SiH2F2 adsorbed on Mo(321) | detailed balance with unit sticking on r2SCAN+rVV10//rev-vdW-DF2 (remark: the same calculation in rev-vdW-DF2 missed its lab check on binding energies; some starts fell apart, so it may be short-lived) | log10 of the desorption rate constant in s⁻¹ (200 °C): -8.5 | log10 of the desorption rate constant in s⁻¹ (300 °C): -4.2 | log10 of the desorption rate constant in s⁻¹ (400 °C): -1.2